Calculated properties

r2SCAN predicts that BaZnSi₂ [Pnma] has a shortest Si–Si distance of 2.36 Å, a first-neighbor distance r(Zn–Si) of 2.54 Å and a first-neighbor distance r(Ba–Si) of 3.29 Å.
r²SCAN+rVV10 gives Cs₂Mg₃GeAs₄ [C222] an energy offset between the first and second valence bands of 0.00 eV.
r²SCAN+rVV10 gives HgSn₂Bi₂ [P4/mbm] a mean net atomic charge of Hg from Bader analysis of -0.19 e, a mean net atomic charge of Sn from Bader analysis of 0.19 e and a mean net atomic charge of Bi from Bader analysis of -0.09 e.
r2SCAN predicts that RbAu(N₃)₄ [C2/c] has a shortest N–N distance of 1.14 Å, a first-neighbor distance r(Au–N) of 2.04 Å and a first-neighbor distance r(Rb–N) of 3.06 Å.
r2SCAN gives Co₂ZnSi [P4/mmm] a formation enthalpy of -0.3 eV/atom.
r2SCAN predicts that La₂YIn₃ [P4/mmm] has a bulk modulus B0 of 54 GPa.
r²SCAN+rVV10 gives LaIrSb₂ [Cmmm] an interband imaginary permittivity ε″ at 0.5 eV of 22, an interband imaginary permittivity ε″ at 0.75 eV of 18, an interband imaginary permittivity ε″ at 1 eV of 17, an interband imaginary permittivity ε″ at 1.25 eV of 18, an interband imaginary permittivity ε″ at 1.5 eV of 18 and an interband imaginary permittivity ε″ at 2 eV of 20.
r2SCAN predicts that CaRh₆Sb₄ [P6̄m2] has a (ρλ)_max (worst transport axis) of 22.6 ×10⁻¹⁶ Ω m².
r²SCAN shifted to the HSE06 gap predicts that CsLiSO₄ [Pnma] has a n∞ of 1.56, an electronic contribution to the dielectric constant of 2.43, a n(589 nm) of 1.57, a Δn(λ → ∞) of 0.008, a 589 nm birefringence of 0.009 and a Vd of 79.
r2SCAN predicts that CoNi₃Cu₂ [P3̄m1] has an elastic modulus c11 of 337 GPa, an elastic modulus c12 of 145 GPa, an elastic modulus c13 of 111 GPa, an elastic modulus c33 of 350 GPa, an elastic modulus c44 of 67.7 GPa and an elastic modulus c14 of 32.6 GPa.
r2SCAN gives CrTh₂N₃ [Immm] a maximum sphere-projected spin moment of 2.22 Bohr magnetons.
HSE06 predicts that Na₃Ni₂HfO₆ [C2/m] has a highest Ni on-site moment magnitude within atom-centered spheres of 1.47 Bohr magnetons.
r²SCAN+rVV10 gives CsKAu₄P₂ [I4̄m2] a mean net atomic charge of Cs from Bader analysis of 0.81 e, a mean net atomic charge of K from Bader analysis of 0.86 e, a mean net atomic charge of Au from Bader analysis of -0.33 e and a mean net atomic charge of P from Bader analysis of -0.17 e.
r²SCAN+rVV10 gives Pb₆WO₆(BO₃)₂ [Cmcm] a m*h,a of 0.64 m_0, a c-axis hole mass mh,c of 1.1 m_0 and an effective mass of holes in the b direction of 2.5 m_0.
r²SCAN+rVV10 shifted to the HSE06 gap predicts that Cs₂SnI₅Cl [I4mm] has a n∞ of 2.11, an electronic contribution to the dielectric constant of 4.46, a n(589 nm) of 2.21, a Δn(λ → ∞) of 0.057, a 589 nm birefringence of 0.120 and a photon energy at which the direct absorption coefficient reaches 1 μm⁻¹ of 1.41 eV.
r2SCAN gives MnInAlS₄ [Imma] a bulk/shear modulus ratio of 2.24, a speed of longitudinal sound waves of 5.94 km s⁻¹, a transverse sound velocity of 3.15 km s⁻¹, a Debye velocity of 3.52 km s⁻¹, a Debye temperature θD of 384 K and a κph,min of 0.91 W/m·K.
r2SCAN predicts that RbURuO6 [Imma] has a conduction-band effective mass along c of 2.7 m_0, a conduction-band effective mass along a of 3.4 m_0 and a me* along b of 4.3 m_0.
r2SCAN gives Ni₂ZrTe₃ [C2/m] a 3d orbital population per Ni atom (occupied states) of 8.9, a centroid of the occupied Ni 3d PDOS (EF = 0) of -1.86 eV, a 4d orbital population per Zr atom (occupied states) of 3.1, a centroid of the occupied Zr 4d PDOS (EF = 0) of -2.62 eV, a 5s orbital population per Te atom (occupied states) of 1.8 and a centroid of the occupied Te 5s PDOS (EF = 0) of -11.66 eV.
r²SCAN+rVV10 predicts that ReH₇C₂O₅ [P1̄] has a bulk modulus B0 of 20 GPa.
r²SCAN+U gives Ce2Br2Cl3 [C2/m] an energy offset ΔE to the next same-spin valence band of 0.80 eV.
r²SCAN+rVV10 predicts that La4N2Se3 [C2/c] has an EFG Vzz (N) of 0.72 ×10²¹ V/m², a N-site field-gradient asymmetry parameter of 0.63, a N quadrupolar coupling magnitude of 0.358 MHz and a highest NQR transition frequency for N of 0.324 MHz.
r²SCAN+U predicts that NiSc₂SnO₆ [R3] has a pressure derivative of the band gap of 20.6 meV/GPa, a computed dE_g/d ln V of -3.76 eV, a computed volume deformation potential of the minimum direct band gap of -3.73 eV, a d(log moment)/d(log volume) of 0.01 and a bulk modulus under hydrostatic loading of 183 GPa.
r2SCAN gives PbCu₃TeO₇ [Pnma] an electron DOS effective mass of 2.9 m_0, a NC (300 K) of 1.3e+20 per cm³, an energy separation to the next conduction band of the same spin of 0.13 eV, a hole effective mass of 6.1 m_0, a density of states effective mass of holes of 7.4 m_0 and an effective density of states in the valence band at room temperature of 5e+20 per cm³.
r2SCAN predicts that Rh4AgZn5 [P4/mmm] has an ε1 at 633 nm of -2.8 and an imaginary dielectric function ε2(633 nm) of 18.
r2SCAN gives CrCo₃Ni [P1̄] a shortest Co–Co distance of 2.44 Å, a first-neighbor distance r(Co–Ni) of 2.44 Å and a first-neighbor distance r(Cr–Co) of 2.46 Å.
r²SCAN+rVV10 predicts that Rb₂ZrAs₂S₆ [P3̄] has an average electron effective mass of 2.20 m_0.
r2SCAN predicts that LaIrGaN [P4/nmm] has a width of the hyperbolic region of 0.52 eV and a mean interband ε″ (800–2500 nm) of 24.
r2SCAN predicts that Pd₂VO₆ [P4₂/mnm] has an EFG Vzz (V) of -6.57 ×10²¹ V/m², a V-site field-gradient asymmetry parameter of 0.88, a V quadrupolar coupling magnitude of 8.26 MHz and a highest NQR transition frequency for V of 1.62 MHz.
r²SCAN+U predicts that BiMnSbO₆ [P3̄1c] has an elastic modulus c11 of 294 GPa, an elastic modulus c12 of 128 GPa, an elastic modulus c13 of 103 GPa, an elastic modulus c33 of 184 GPa, an elastic modulus c44 of 77.7 GPa and an elastic modulus c15 of 23.0 GPa.
r²SCAN+rVV10 gives Y₆Sb₃AsSe₂ [C2/m] a mean interband ε″ (800–2500 nm) of 1.6.
r²SCAN + spin-orbit coupling predicts that Ra₂LaTaO₆ [C2/m] has a r²SCAN bandgap including SOC of 4.02 eV.
r2SCAN predicts that CsCrPuO6 [Imma] has a net spin moment of 0.3 μB/atom.